{"formula": "C16H16CuO4", "sg": "P-1", "xc": "r²SCAN+rVV10", "energy above hull [meV/atom]": 194, "cohesive energy [eV/atom]": 4.99, "density [g/cm³]": 1.64}
{"formula": "RuMgGe", "sg": "Pnma", "xc": "DFT-r2SCAN", "colour CIELAB (L*)": 75, "colour CIELAB (a*)": 3, "colour CIELAB (b*)": 7, "colour CIELAB (C*)": 7}